Formula	Space group	System	Method	Remark	Defect formation energy E_form of a closely spaced antisite pair [eV]
Ti4Ni2O	Fd-3m	Ni and Ti on each other's sites, charge: 0	r2SCAN meta-GGA	-	1.57
Te2SO7	Pmn21	O_S + S_O antisite pair, charge: 0	r2SCAN+rVV10	ends as another defect, in which an exchanged atom lies far from the site that it was given	9.87
LaScCu2	P4/mmm	La_Sc + Sc_La antisite pair, charge: 0	r2SCAN meta-GGA	-	0.58
NiPd3Si4	P21/m	Ni_Pd + Pd_Ni antisite pair, charge: 0	r2SCAN meta-GGA	-	0.02
Rh2VSn	I4/mmm	Sn–V antisite pair, charge: 0	r2SCAN meta-GGA	-	1.27
C15 NbCo2	Fd-3m	Co_Nb + Nb_Co antisite pair, charge: 0	r2SCAN meta-GGA	-	0.97
Nb4V2Si5	Ibam	Nb–V antisite pair, charge: 0	r2SCAN meta-GGA	-	0.39
delafossite AgScO2	R-3m	Ag_Sc + Sc_Ag antisite pair, charge: 0	r2SCAN meta-GGA	-	5.05